Simulation summary

r2SCAN+rVV10 predicts that Au2HgP2 in Cmcm has a density of 10.57 g/cm3, an energy above the convex hull of competing phases of -72 meV/atom, a cohesive energy of 3.26 eV atom⁻¹ and a DOS at the Fermi level of 0.01 per eV per atom. Measurements on MnO2 (phase not stated) find a density of 5.026 g/cm³ (298 K). r2SCAN+U gives lambda-MnO2 a density of 4.40 g/cm3. r²SCAN predicts that NaLi4AuO4 in C2/m has a density of 5.10 g/cm3, an energy above the convex hull of competing phases of 15 meV/atom and a cohesive energy of 3.79 eV atom⁻¹. r2SCAN+rVV10 gives RbOsCl6 in C2/c a density of 3.94 g/cm3, an energy above the convex hull of competing phases of -53 meV/atom and a cohesive energy of 3.33 eV atom⁻¹. PBE predicts that half-Heusler HoNiSb has a density of 9.03 g/cm3 and an energy above the convex hull of competing phases of -129 meV/atom. r²SCAN predicts that LaMnRuO6 in P4/nmm has a density of 5.89 g/cm3, an energy above the convex hull of competing phases of 120 meV/atom and a cohesive energy of 5.49 eV atom⁻¹. Experimentally, CrSb (P63/mmc) has a density of 7.11 g/cm³. r2SCANh gives NiAs-type CrSb a density of 6.83 g/cm3. PBE predicts that ReSCl in C2/m has a density of 4.53 g/cm3, an energy above the convex hull of competing phases of -14 meV/atom and a cohesive energy of 4.79 eV atom⁻¹.